Calculated properties

free-standing (010) slab of polar orthorhombic (Pca21) HfO₂ with 6 cation layers, c as the polar axis, uptake of 4 H₂O per surface in a 26 Å² cell
functional: r²SCAN+rVV10
remark: not checked against measurements
avg. bond length (cation layer no. 1 from the surface, top/bottom avg.): 2.122 Å
avg. bond length (cation layer no. 2 from the surface, top/bottom avg.): 2.132 Å
avg. bond length (cation layer no. 3 from the surface, top/bottom avg.): 2.133 Å

a free-standing (-101) film of 5 cation layers cut from monoclinic (P21/c) ZrO2, bare
functional: r²SCAN+rVV10
remark: not checked against measurements
avg. bond length (cation layer no. 1 from the surface, top/bottom avg.): 2.043 Å
avg. bond length (cation layer no. 2 from the surface, top/bottom avg.): 2.138 Å
avg. bond length (cation layer no. 3 from the surface, top/bottom avg.): 2.175 Å